With PBEsol, we obtain for the (100) surface of LaCoO3 (Pnma) (8.0 Å film) a total magnetic moment per atom of 0.3 μB/atom. With PBEsol, we obtain for Lu on the Pt site (LuPt) in fluorite-type platinum dialuminide (Fm-3m) (1/16 substitution) a substitution energy E_sub of 3.1 eV. With PBEsol, we obtain for tetragonal rutile vanadium dioxide a density of states within about 0.4 eV of the Fermi energy of 0.541 states/eV per atom, a spin polarisation of the electronic states near the Fermi level of 69.60 % and a max. atomic spin moment m_s of 0.861 μB. Calculations on Na on the Mg site (NaMg) in magnesium molybdenum nitride (MgMoN₂) (P6₃/mmc) (1/8 substitution) with PBEsol yield a substitution energy E_sub of 2.0 eV. With AM05, we obtain for the neutral O vacancy (VO) (next to 1 Mg, 2 Sn and 1 Zn) in magnesium tin zinc oxide (Mg₂SnZnO₄) (Pm) (periodic cell with 32 atoms) a calculated maximum gap around the Fermi energy of 0.685 eV and a calculated energy gap between occupied and unoccupied states of 0.685 eV. With PBEsol, we obtain for Zr₃TiVAg intermetallic (I4/mmm) (remark: doubtful) a total magnetic moment per atom of 0.1 μB/atom. Calculations on indium bismuth antimonide (In₂Bi₃Sb) (P-6m2) with PET-OMat-S (machine-learned potential) yield an enthalpy of formation of 0.1 eV/atom. With PBEsol, we obtain for ordered Mg₀.₅Zn₀.₅O (P6₃mc) a calculated maximum gap around the Fermi energy of 1.635 eV and a calculated energy gap between occupied and unoccupied states of 1.635 eV. In the lab, Mg0.5Zn0.5O (alloy) shows a band gap of 4.5 eV (film). With PBEsol, we obtain for Ag on the Mg site (AgMg) (12-fold site) in Mg₂Rh intermetallic (P-62m) (1/18 substitution) a substitution energy E_sub of 0.6 eV. With r2SCAN, we obtain for Y on the Ba site (YBa) in lithium barium arsenide (LiBaAs) (P-6m2) (1/8 substitution) a substitution energy E_sub of 0.9 eV. Calculations on TaWAu intermetallic (P4/nmm) with PBEsol yield a c33 of 341.4 GPa, a c44 of 81.41 GPa, a Poisson's ratio (Voigt–Reuss–Hill average) of 0.367, a v_L (polycrystal) of 4.315 km/s, a polycrystalline transverse sound velocity of 1.980 km/s and an elastic Debye temperature θ_D of 260.3 K. With HSE06, we obtain for W on the Co site (WCo) (12-fold site) in Co₂Al₅ intermetallic (P6₃/mmc) (1/8 substitution) a density of states within about 0.4 eV of the Fermi energy of 0.257 states/eV per atom.